Simulation summary

Compound; Symmetry; System; Theory; Ground-state partial charge on magnesium from Bader analysis [e]
wurtzite GaN; P6_3mc, #186; Ga-site Mg neighboring N-site O, charge 0, atom: Mg with 3 N at 2.01 to 2.03 Å and 1 O at 2.05 Å, part of the defect; r²SCAN; 1.63